First-principles data

isolated slab with 5 metal-atom layers built from bulk P21/c ZrO2 in the (-111) orientation, both in-plane lattice parameters strained by +3%, bare faces by r²SCAN+rVV10 (remark: not checked against measurements) => in-plane stress along the cell's 6.96 Å edge (of the equally strained bulk crystal, positive if tensile) 8.79 GPa, in-plane stress perpendicular to the cell's 6.96 Å edge (of the equally strained bulk crystal, positive if tensile) 10.78 GPa, in-plane shear stress magnitude along the cell's 6.96 Å edge (of the equally strained bulk crystal) 1.41 GPa, surface stress along the cell's 6.96 Å edge (positive if tensile) 4.20 N/m, surface stress perpendicular to the cell's 6.96 Å edge (positive if tensile) 2.11 N/m, magnitude of the shear surface stress along the cell's 6.96 Å edge 0.08 N/m